crystal & case & functional & remark & result \\
\hline
hydroxylated monoclinic HfO2 (-111) with terminal and bridging OH densities of 2.3 and 2.3 nm⁻² respectively & reaction O-H* + GeF4 → O-GeF3* + HF (first ligand exchange), simulation box cross-sectional area: 1.31 nm2 & transition-state theory on RPBE//r²SCAN+rVV10 & r2SCAN+rVV10 missed its lab check on barriers; other bonds change too & log10 of the rate constant (s⁻¹) for reaction from the adsorbed state at 100 °C 2.6; log10 of the rate constant (s⁻¹) for reaction from the adsorbed state at 200 °C 4.6; log10 of the rate constant (s⁻¹) for reaction from the adsorbed state at 300 °C 5.9; log10 of the rate constant (s⁻¹) for reaction from the adsorbed state at 400 °C 6.8 \\
amorphous SiO2 with 4.1 OH per nm² & reaction O-H* + SiMe2Cl2 → O-SiMe2Cl* + HCl (first ligand exchange), 1.45 nm² cell & transition-state theory on rev-vdW-DF2//r²SCAN+rVV10 & r2SCAN+rVV10 missed its lab check on barriers; one patch of a glass that a learned potential made & log10 of the rate constant (s⁻¹) for reaction from the adsorbed state at 300 °C 0.5; log10 of the rate constant (s⁻¹) for reaction from the adsorbed state at 400 °C 2.1 \\
otherwise H-covered Ge(111) & reaction F* + H* → HF(g) (recombinative desorption) at two neighbouring top atoms (Ge-F and Ge-H), 1.25 nm² cell & transition-state theory on rev-vdW-DF2//r²SCAN+rVV10 & r2SCAN+rVV10 missed its lab check on barriers; the products lie above the transition state & log10 of the rate coefficient for crossing the barrier, in s⁻¹, at 300 °C -0.1; log10 of the rate coefficient for crossing the barrier, in s⁻¹, at 400 °C 1.9; log10 of the rate coefficient for crossing the barrier, in s⁻¹, at 500 °C 3.3 \\
α-Al2O3(0001) bearing 15.3 bridging OH per nm² (hydroxylated) & reaction O-H* + (O)2TaCl3* → (O)3TaCl2* + HCl (later ligand exchange; following O-H* + TaCl5 → O-TaCl4* + HCl and then O-H* + O-TaCl4* → (O)2TaCl3* + HCl; the grafted Ta is bonded to two O and one OH of the surface), simulation box cross-sectional area: 1.37 nm2 & transition-state theory on rev-vdW-DF2//r²SCAN+rVV10 & r2SCAN+rVV10 missed its lab check on barriers; the products lie above the transition state & log_10 of the elementary rate constant k in s⁻¹ for passage over the barrier at T = 100 °C 2.5; log_10 of the elementary rate constant k in s⁻¹ for passage over the barrier at T = 200 °C 4.8; log_10 of the elementary rate constant k in s⁻¹ for passage over the barrier at T = 300 °C 6.3; log_10 of the elementary rate constant k in s⁻¹ for passage over the barrier at T = 400 °C 7.3 \\